DFT results

Formula, Space group, Theory, Total DOS at the Fermi energy calculated with SOC [per eV per atom]
CoSn3, "P21/m, No. 11", r²SCAN, 0.37